Simulation summary

Calculations on the band of the bend of GeH bonded to three Si (2 modes per cell) at the reacting site before the step I* + H* → HI(g) (at facing atoms of two dimer rows (Si-I and Ge-H)) on otherwise H-passivated Si(001)-(2×1) surface (2.4 nm² cell) with r2SCAN+rVV10 yield an intensity-weighted mean harmonic frequency of 565 cm^-1 and a harmonic frequency with H replaced by D of 403 cm^-1.